First-principles data

Task: estimate the HSE12s result for the (110) face of Pd$_{3}$MoHf$_{4}$ in P4/mmm, #123 (d$_{slab}$ = 4.6 Å) (remark: doubtful: it includes the strain energy of another functional's geometry).
Answer: surface energy 1.8 J/m2

Task: estimate the r2SCAN result for a substitutional Re impurity at the Si site (ReSi) in B20 ruthenium monosilicide (1/16 substitution).
Answer: theoretical gap between filled and empty levels 0.000 eV

Task: estimate the PBEsol result for the (11-20) face of SnInAu$_{2}$ in R3m, #160 (d$_{slab}$ = 5.9 Å).
Answer: work function 4.4 eV

Q: What does PBEsol give for Zn$_{3}$Pd$_{4}$Sc$_{2}$ in C2/m, #12?
A: The energy of formation is -0.7 eV/atom.

Q: What does r2SCAN give for the (001) face of Ga$_{2}$Ir$_{4}$SrGe$_{4}$ in I-42m, #121 (d$_{slab}$ = 8.9 Å)?
A: The surface energy is 1.7 J/m2.

Q: What does SevenNet-l3i5 (machine-learned potential) give for Ag substituting for Ti in β-Ti3Au in Pm-3n (1 in 24)?
A: The substitution energy is 0.8 eV.

Q: What does N12 give for BiSbSe$_{3}$ in Cm, #8 (remark: doubtful: it includes the strain energy of another functional's geometry)?
A: The energy of formation is -0.3 eV/atom.

Task: estimate the r2SCAN result for the (010) face of R-diniobium pentoxide (d$_{slab}$ = 9.6 Å).
Answer: ionization energy 6.6 eV
Experimentally, Nb2O5 (phase not stated) has an ionisation energy of 7.79 eV.

Q: What does BEEF-vdW give for a substitutional Zr impurity at the La site (ZrLa) in Ni$_{4}$LaSi in Cmmm, #65 (1/6 substitution) (remark: doubtful: it includes the strain energy of another functional's geometry)?
A: The substitution energy is 0.2 eV.

Task: estimate the r2SCAN result for a neutral missing Se atom (VSe) (site 1 of 4) in Al$_{2}$Mg$_{3}$Se$_{6}$ in R3, #146 (33-atom host supercell).
Answer: mean outward shift of the defect site's first shell of neighbours -0.312 Å and largest shift of a host atom 0.467 Å

Q: What does rMS-RPBEl give for a substitutional As impurity at the Se site (AsSe) (site 3 of 4) in Mo$_{3}$TiSe$_{8}$ in Pmm2, #25 (1/16 substitution)?
A: The density of states within about 0.4 eV of the Fermi level is 0.483 states/eV per atom.

Task: estimate the r²SCAN+rVV10 result for Co substituting for Cu (site 1 of 2) in Cu3BiS4 in I-42m (8.33% Co).
Answer: density of states within about 0.4 eV of the Fermi level 0.535 states/eV per atom

Task: estimate the SevenNet-0 (machine-learned potential) result for PbCa$_{3}$Ge$_{2}$O$_{8}$ in C2, #5.
Answer: energy of formation -2.3 eV/atom

Q: What does r2SCAN give for a substitutional vanadium impurity at the W site in WZnN$_{2}$ in P6$_{3}$mc, #186 (1/8 substitution) (remark: doubtful: two programs disagree under PBEsol)?
A: The substitution energy is -0.6 eV.

Task: estimate the r²SCAN+D3(BJ)-ATM result for the (010) face of RuKO$_{3}$ in P2$_{1}$/c, #14 (d$_{slab}$ = 8.2 Å).
Answer: electron affinity 3.5 eV

Task: estimate the r²SCAN+rVV10 result for a neutral Co vacancy (14-fold site) in FeCo4Ga3 in P4/mmm (32-atom cell) (remark: doubtful).
Answer: density of states within about 0.4 eV of the Fermi level 0.345 states/eV per atom, spin polarisation near the Fermi level 13.87 %, net spin moment of the cell 20.79 μB and largest spin moment on one atom 3.077 μB

Q: What does HSE03 give for AuAgPd$_{10}$ in P4/mmm, #123 (remark: doubtful: it includes the strain energy of another functional's geometry)?
A: The energy of mixing from Pd5Au and Pd5Ag in the P4/mmm structure is -3.623 meV/atom.

Task: estimate the r2SCAN result for neutral interstitial La ($\mathrm{La_{i}}$) in AgRuLa$_{2}$C in P4/mmm, #123 (30-atom host supercell).
Answer: density of states within about 0.4 eV of the Fermi level 0.586 states/eV per atom

Q: What does WC give for the (0001) face of AuPt$_{2}$ in P-3m1, #164 (d$_{slab}$ = 13.9 Å)?
A: The work function is 6.1 eV.

Task: estimate the BEEF-vdW result for Nb$_{2}$Zr$_{3}$N$_{5}$ in C2/m, #12.
Answer: theoretical band gap 0.0 eV

Task: estimate the HISS+SOC result for the (100) face of Al$_{2}$Ta$_{3}$ in P4/mbm, #127 (d$_{slab}$ = 6.9 Å).
Answer: density of states within about 0.2 eV of the Fermi level 0.540 states/eV per atom

Q: What does TM give for a substitutional Au impurity at the In site (AuIn) in InCuAgMg in F-43m, #216 (1/8 substitution) (remark: doubtful: it includes the strain energy of another functional's geometry)?
A: The substitution energy is -0.4 eV.

Task: estimate the MS-B86bl result for Ga substituting for Ge (site 2 of 2) in BeZnGe2N4 in I-4 (1 in 10) (remark: doubtful: it includes the strain energy of another functional's geometry).
Answer: substitution energy 1.3 eV

Q: What does PBEsol give for GaIn$_{7}$Se$_{5}$S$_{3}$ in P3m1, #156 (remark: doubtful: it includes the strain energy of another functional's geometry)?
A: The energy of formation is -0.5 eV/atom.

Q: What does PBEsol give for a neutral Fe-on-Al antisite in Fe6Al2B in P-62m (27-atom cell, from the pure elements)?
A: The defect formation energy is 1.3 eV.

Q: What does HISS+SOC give for a neutral Te-on-Se antisite defect (TeSe) (site 4 of 7) in MoW$_{3}$Se$_{7}$Te in Pm, #6 (24-atom host supercell)?
A: The theoretical widest gap near the Fermi level is 1.269 eV and the theoretical gap between filled and empty levels is 1.269 eV.

Task: estimate the r2SCAN result for Ni$_{5}$CuSe$_{8}$ in F-43m, #216.
Answer: density of states within about 0.4 eV of the Fermi level 0.610 states/eV per atom

Q: What does AM05 give for a neutral Sc-on-Te antisite defect (ScTe) (site 1 of 3) in Sc$_{5}$SiTe$_{5}$ in P-1, #2 (33-atom host supercell)?
A: The density of states within about 0.4 eV of the Fermi level is 0.502 states/eV per atom.

Task: estimate the rigid-ion Morse (force field) result for Ca2Zr3O8 in C2/m.
Answer: volume 15 Å³/atom

Task: estimate the HISS result for Bi substituting for Ge (site 2 of 2) in SnGe3O8 in C2 (1 in 6).
Answer: theoretical gap between filled and empty levels 2.282 eV, net spin moment of the cell 1 μB and largest spin moment on one atom 0.298 μB

Q: What does PBEsol give for Ni$_{2}$Pd in Immm, #71?
A: The lattice constant a is 2.609 Å, the lattice constant b is 3.518 Å, the lattice constant c is 7.776 Å, the density is 10.41 g/cm³, the mean distance to the nearest neighbour is 2.512 Å and the shortest distance between two atoms is 2.497 Å.

Task: estimate the vdW-DF3-opt2 result for Cu$_{2}$La$_{2}$O$_{5}$ in Pbam, #55.
Answer: density of states within about 0.4 eV of the Fermi level 0.242 states/eV per atom